DFT results

crystal; symmetry; case; theory; magnetic moment [μB/atom]
titanium chromium nitride Ti4CrN3; P63/mmc, hexagonal; -; DFT-PBEsol; 0.28
cesium manganese telluride Cs2MnTe2; Ibam, orthorhombic; uniaxially strained by -4.5% along [010]; PBEsol+U; 1.00